We ran rev-vdW-DF2 on Sn substituting for In (6-fold site) in In3S4 (space group I41/amd) (1 in 12) and found that its mean density of states in a window of roughly ±0.4 eV centred on EF is 0.263 states/eV per atom.

We ran HISS on a neutral Ti vacancy (site 2 of 3) in Ti5NbRu6 (space group Immm) (24-atom cell) and found that its mean density of states in a window of roughly ±0.4 eV centred on EF is 0.186 states/eV per atom.

We ran DFT (r2SCAN) on a S-on-P substitution (S(P)) in CeRu2P2 (space group #139) (1 out of 10) and found that its mean density of states in a window of roughly ±0.4 eV centred on EF is 1.404 states/eV per atom.

We ran hybrid DFT (HSE06) on a neutral La monovacancy (V(La)) (site 4 of 5) in La12Y3In (space group #123) (calculated in a cell of 32 atoms) and found that its mean density of states in a window of roughly ±0.4 eV centred on EF is 1.127 states/eV per atom.

We ran hybrid DFT (HSE06) on the neutral Au interstitial (Au(i)) in EuGe2-type barium disilicide (calculated in a cell of 27 atoms) and found that its mean density of states in a window of roughly ±0.4 eV centred on EF is 0.215 states/eV per atom.

When a neutral Sb monovacancy (V(Sb)) (site 1 of 2) in Sb3Se4 (space group #166) (calculated in a cell of 49 atoms) is calculated with DFT-LDA, the mean density of states in a window of roughly ±0.4 eV centred on EF is 0.307 states/eV per atom.

We ran hybrid DFT (HSE06) on the neutral Ge self-interstitial (Ge(i)) in ordered Sn0.375Ge0.5625Si0.0625 (space group #8) (calculated in a cell of 32 atoms) and found that its mean density of states in a window of roughly ±0.4 eV centred on EF is 0.228 states/eV per atom.

We ran BEEF-vdW on a neutral Ni monovacancy (V(Ni)) (4-fold site) in Sr2PdNi3As4 (space group #115) (calculated in a cell of 30 atoms) and found that its mean density of states in a window of roughly ±0.4 eV centred on EF is 0.561 states/eV per atom.

When neutral antisite Pt on the Co sublattice (Pt(Co)) in CoPt6Sn (space group #123) (calculated in a cell of 32 atoms) is calculated with DFT (r2SCAN), the mean density of states in a window of roughly ±0.4 eV centred on EF is 0.810 states/eV per atom, the spin polarisation in the vicinity of the Fermi level is -0.16 % and the largest on-site spin moment is 2.412 Bohr magnetons.

When Ba3AlSb2SO8 (space group Cm) (middle pair) is calculated with SG4, the mean density of states in a window of roughly ±0.4 eV centred on EF is 0.098 states/eV per atom.

We ran HSE06+D3(BJ) on a neutral Rh monovacancy (V(Rh)) in Ag2RhCl6 (space group #148) (calculated in a cell of 36 atoms) and found that its mean density of states in a window of roughly ±0.4 eV centred on EF is 0.409 states/eV per atom.

When V substituting for Ta (next to 12 Co and 4 Ta) in TiTa3Co8 (space group P-4m2) (1 in 6) is calculated with DFT (r2SCAN), the mean density of states in a window of roughly ±0.4 eV centred on EF is 1.043 states/eV per atom, the spin polarisation in the vicinity of the Fermi level is -5.95 %, the M_tot per cell is 22.83 Bohr magnetons and the largest on-site spin moment is 1.766 Bohr magnetons.